DFT results

DFT (PBEsol) predicts that Ca3ZnAl3Cd2 intermetallic in P-62m, no. 189 has a B_0 of 51 GPa.